We ran r2SCAN+rVV10 on vanadium on Mo's site beside O on Te's site in free-standing monolayer 2H-MoTe2 (remark: not checked against measurements) and found that its pair binding energy (isolated defects minus complex) for neutral pair from neutral constituents is 0.28 eV. We ran HSE on Cl on O's site next to Ga on Al's site in alpha-Al2O3 [R-3c] (in its lowest form at each charge) (remark: not checked against measurements) and found that its ε(+1/-1) − E_VBM at ΔV/V = -1.5% (hydrostatic) is 6.779 eV, its ε(+1/-1) − E_VBM at ΔV/V = +1.5% (hydrostatic) is 6.522 eV, its defect level E(+1/-1) − Ev, (001) biaxial strain of -2% is 6.966 eV, its defect level E(+1/-1) − Ev, (001) biaxial strain of +2% is 6.126 eV, its thermodynamic transition level (+1/-1) relative to the valence band maximum, uniaxial stress along [100] giving -1% strain, energetically preferred orientation is 6.690 eV and its thermodynamic transition level (+1/-1) relative to the valence band maximum, uniaxial stress along [100] giving +1% strain, energetically preferred orientation is 6.549 eV. We ran LAK ΔSCF on r2SCAN geometries on an O atom (neighbours Ga at 1.80 Å (which has 4 O), Ga at 1.83 Å (4 O), Ga at 1.92 Å (5 O)) in amorphous Ga2O3 (defect-free, quenched sample 5) (remark: not checked against measurements; a learned potential made the glass) and found that its O 1s BE shift vs. mean O BE of the defect-free film is 0.47 eV. When the gallium vacancy complexed with sulfur on the nitrogen site in wurtzite GaN [P63mc] (charge 0, spin 1, about C1 symmetry, nucleus: S with 3 Ga at 2.25 to 2.29 Å, part of the defect, 3.07 Å from the atom with the most spin) is calculated with PBEsol on HSE06 geometries (remark: the isotropic part lacks core polarization), the A_iso(³³S) is 3.85 MHz and the b(³³S) [A∥ = a + 2b] is 1.42 MHz. When a substrate-free TiO2 film (tetragonal rutile, P42/mnm) with (101) orientation and 6 layers of cations (2×1 cell, 1 × (3 O replaced by 2 N) on each face per 50 Å² cell) is calculated with r2SCAN+rVV10 (remark: not checked against measurements), the cation layer 1–2 spacing change vs. bulk (layer 1 at surface, avg. of both sides) is -3.6 %, the cation layer 2–3 spacing change vs. bulk (layer 1 at surface, avg. of both sides) is -2.2 % and the cation layer 3–4 spacing change vs. bulk (layer 1 at surface, avg. of both sides) is 2.2 %. When the reaction NH2N* → NH2* + N* on Pt(111) is calculated with harmonic transition-state theory on optB88-vdW//rev-vdW-DF2 (remark: the same calculation in rev-vdW-DF2 missed its lab check on barriers), the log10 kf(200 °C) in s⁻¹ is 2.7, the log10 kf(300 °C) in s⁻¹ is 4.5, the log10 kf(400 °C) in s⁻¹ is 5.8 and the log10 of the reverse reaction rate per site in s⁻¹ at unit coverages and 300 °C is 0.6. When a surface Hf atom (bonded to 6 O, and to F of the adsorbate; 4.0 Å below the adsorbate-free surface's top heavy atom) beside reacted ClF3 (split into ClF2 (on Hf) and F (on Hf)) on amorphous HfO2 bearing 6.7 fluorine atoms per square nanometer (coverage 0.84 × 10¹⁴ cm⁻²) is calculated with PBEsol ΔSCF on r2SCAN+rVV10 geometries (remark: its lab check passed, but had no case like this; one small patch, and a learned potential made the glass; the surface is metastable, as it has a lower form; its calibration, in a metal, may not carry over; other products may be lower; less sure for a transition metal in a compound), the EB(Hf 4f7/2) (adsorbate-free surface E_vac = 0, calibrated to one experimental line) is 21.55 eV. When the reaction SiHCl3* → SiHCl2* + Cl* on Si-terminated MnP-type RhSi(011) (axes b < a < c) precovered with 3.8 CH2CHCH2 per nm² (surface cell area 1.58 nm²) is calculated with RPBE//rev-vdW-DF2 (remark: the layer has a lower arrangement that the search missed; the layer rearranges into a higher form than its reference, and a lower one may exist; the clean surface's value is doubtful; the saddle is mainly another motion than the bond's breaking; it binds differently on the clean surface; further bonds break past the saddle), the TS energy shift, covered minus clean surface, gas-referenced is 0.40 eV.